Simulation summary

Within GGA-PBEsol, ZrIn3 in I4/mmm (-1.2% isotropic strain within the (001) plane) is found to have a density of states within about 0.2 eV of the Fermi energy of 0.328 states/eV per atom, an average Fermi velocity of 6.706 10⁵ m/s, an elastic strain energy of 3.995 meV atom⁻¹ and a mean in-plane stress (negative in compression) of -2.590 GPa.
RbKPb2S3 in Cm was studied in r2SCAN+SOC, where its CBM effective mass equals 0.52 m_e.